Calculated properties

When calcium zirconium nitride (CaZrN2) [R-3m, No. 166] (pressure: 12 GPa) is calculated with DFT (r2SCAN), the lowest optical phonon at the zone centre (negative if imaginary) is 169.9 cm⁻¹. When B3 N2 P1 [Imm2, No. 44] (+2.4% (100) biaxial strain) is calculated with GFN1-xTB (tight binding), the energy relative to the unstrained cell is 18.90 meV/atom and the mean in-plane stress, positive in tension is 15.54 GPa.